1. SnSi2Ge3 (space group P3m1), neutral H interstitial, 48-atom cell, from the pure elements: PBEsol formation energy 0.81 eV
2. NbIn3N4 (space group Pm-3m, no. 221), neutral niobium-on-indium antisite (NbIn), 32-atom supercell, referenced to the pure elements: PBEsol formation energy -3.36 eV
3. ZnSnCTe (space group R3m, no. 160), neutral tellurium-on-zinc antisite (TeZn), 28-atom supercell, referenced to the pure elements: PET-MAD-S 1.6 (machine-learned potential) formation energy 3.47 eV
4. KMo3Se3 (space group P63/m, no. 176), neutral vacant molybdenum site (VMo), 28-atom supercell, referenced to the pure elements: PET-MAD-S 1.6+D3(BJ) (machine-learned potential) formation energy 1.61 eV
5. In3Al3PAs5 (space group Pmm2), neutral As vacancy (site 5 of 5), 24-atom cell, from the pure elements: PBE+D3 (remark: doubtful: it includes the strain energy of another functional's geometry) formation energy 3.85 eV
6. HfZrGeSnO8 (space group I-4, no. 82), neutral hydrogen in an interstitial position (H_i), 24-atom supercell, referenced to the pure elements: PBEsol formation energy 2.71 eV
7. CdZnGe2O6 (space group R3, no. 146), neutral interstitial cadmium (Cd_i), 40-atom supercell, referenced to the pure elements: PBEsol formation energy 4.18 eV
8. Pb3ZrTi2O9 (space group P4mm, no. 99), neutral vacant titanium site (VTi) (site 2 of 2), 30-atom supercell, referenced to the pure elements: PBE formation energy 12.03 eV